Computed values

B1WC gives ZrTiPt2Si2 [P-4m2] (-2.4% biaxial strain in the (100) plane, other dimensions held) a theoretical band gap of 1.88 eV.